First-principles data

G0W0@ωB97X-D3(BJ)//ωB97X-D3(BJ) run on gaseous GaMeI, name: iodo(methyl)gallium (remark: not checked against measurements) finished: electron binding energy of occupied level 1, numbered downward from the highest with degenerate levels taken together = 7.8 eV, electron binding energy of occupied level 2, numbered downward from the highest with degenerate levels taken together = 9.7 eV, electron binding energy of occupied level 3, numbered downward from the highest with degenerate levels taken together = 9.8 eV, electron binding energy of occupied level 4, numbered downward from the highest with degenerate levels taken together = 10.2 eV, electron binding energy of occupied level 5, numbered downward from the highest with degenerate levels taken together = 10.9 eV, electron binding energy of occupied level 6, numbered downward from the highest with degenerate levels taken together = 13.4 eV
G0W0@ωB97X-D3(BJ)//ωB97X-D3(BJ) run on gaseous IrCl3, name: iridium trichloride (remark: not checked against measurements) finished: electron binding energy of occupied level 1, numbered downward from the highest with degenerate levels taken together = 9.6 eV, electron binding energy of occupied level 2, numbered downward from the highest with degenerate levels taken together = 9.9 eV, electron binding energy of occupied level 3, numbered downward from the highest with degenerate levels taken together = 10.2 eV, electron binding energy of occupied level 4, numbered downward from the highest with degenerate levels taken together = 10.4 eV, electron binding energy of occupied level 5, numbered downward from the highest with degenerate levels taken together = 10.6 eV, electron binding energy of occupied level 6, numbered downward from the highest with degenerate levels taken together = 11.5 eV
G0W0@ωB97X-D3(BJ)//ωB97X-D3(BJ) run on gaseous Sb(OEt), name: ethoxoantimony (remark: not checked against measurements) finished: electron binding energy of occupied level 1, numbered downward from the highest with degenerate levels taken together = 7.9 eV, electron binding energy of occupied level 2, numbered downward from the highest with degenerate levels taken together = 8.3 eV, electron binding energy of occupied level 3, numbered downward from the highest with degenerate levels taken together = 10.4 eV, electron binding energy of occupied level 4, numbered downward from the highest with degenerate levels taken together = 10.6 eV, electron binding energy of occupied level 5, numbered downward from the highest with degenerate levels taken together = 11.1 eV, electron binding energy of occupied level 6, numbered downward from the highest with degenerate levels taken together = 13.0 eV
G0W0@ωB97X-D3(BJ)//ωB97X-D3(BJ) run on gaseous InH2(AsH3), name: (arsine)dihydridoindium (remark: not checked against measurements) finished: electron binding energy of occupied level 1, numbered downward from the highest with degenerate levels taken together = 6.8 eV, electron binding energy of occupied level 2, numbered downward from the highest with degenerate levels taken together = 9.8 eV, electron binding energy of occupied level 3, numbered downward from the highest with degenerate levels taken together = 10.2 eV, electron binding energy of occupied level 4, numbered downward from the highest with degenerate levels taken together = 10.6 eV, electron binding energy of occupied level 5, numbered downward from the highest with degenerate levels taken together = 10.8 eV, electron binding energy of occupied level 6, numbered downward from the highest with degenerate levels taken together = 13.8 eV